According to DFT (r2SCAN), CuHfF₂ (#13) has a density of 8.96 g/cm³, an energy above competing phases of 126 meV/atom, a cohesive energy of 5.49 eV/atom and a states at Fermi level of 0.12 per eV per atom. According to r2SCAN+rVV10, LaBiHfO₅ (#14) (no spin) has a density of 8.21 g/cm³ and a cohesive energy of 6.52 eV/atom. At the DFT (r2SCAN) level, Zn₃Ti₂N₄ (#26) shows a density of 4.96 g/cm³, an energy above competing phases of 78 meV/atom, a cohesive energy of 4.53 eV/atom and a states at Fermi level of 0.05 per eV per atom. According to r2SCAN+U, CoFe3In3SnO12 (Cmc21) has a density of 6.18 g/cm³ and an energy above competing phases of 29 meV/atom. At the r2SCAN+U level, BaMnCrO₆ (#2) shows a density of 4.36 g/cm³ and an energy above competing phases of 59 meV/atom. At the DFT (r2SCAN) level, Ga₃O₄ (#12) shows a density of 5.91 g/cm³, an energy above competing phases of 34 meV/atom, a cohesive energy of 4.80 eV/atom and a states at Fermi level of 0.02 per eV per atom. At the DFT (r2SCAN) level, corundum-type iridium(III) oxide shows a density of 13.06 g/cm³ and a cohesive energy of 5.03 eV/atom. At the r2SCAN+U level, NiPd₂O₃ (#66) shows a density of 7.39 g/cm³ and an energy above competing phases of 52 meV/atom. According to DFT (r2SCAN), InTi₃N₃ (#123) has a density of 5.64 g/cm³, an energy above competing phases of 213 meV/atom, a cohesive energy of 5.85 eV/atom and a states at Fermi level of 0.45 per eV per atom. According to DFT (r2SCAN), Mn₃Ni₁₄Be₈Si₃ (#129) has a density of 6.87 g/cm³ and a states at Fermi level of 0.41 per eV per atom. According to r2SCAN+rVV10, Cu₄Bi₂O (#12) has a density of 10.07 g/cm³, an energy above competing phases of 204 meV/atom, a cohesive energy of 3.61 eV/atom and a states at Fermi level of 0.26 per eV per atom. According to DFT (r2SCAN), InPaO₄ (#15) has a density of 8.96 g/cm³ and a cohesive energy of 6.33 eV/atom.